Calculated properties

With PET-OMAD-S (machine-learned potential), we obtain for cubic Na4H3F [Pm-3m, No. 221] an isotropic shear modulus μ (Hill approximation) of 23.89 GPa, a Hill-averaged Young's modulus of 56.12 GPa, a highest Γ-point phonon frequency of the simulation cell of 851.2 cm^-1, an energy of mixing ΔE_mix (reference states: NaF and NaH, both in space group Fm-3m) of 0.747 meV per atom, a Poisson's ratio ν_H in the Hill approximation of 0.175 and a longitudinal sound velocity v_l (polycrystalline) of 5.851 km s⁻¹.
Calculations on tetragonal WTaNb2C4 [P4/mmm, No. 123] with MACE-MPA-0 (machine-learned potential) yield an isotropic shear modulus μ (Hill approximation) of 176.6 GPa, a Hill-averaged Young's modulus of 456.9 GPa, a C11 of 701.7 GPa, a C12 of 209.6 GPa, a C13 of 202.1 GPa and a C33 of 689.4 GPa.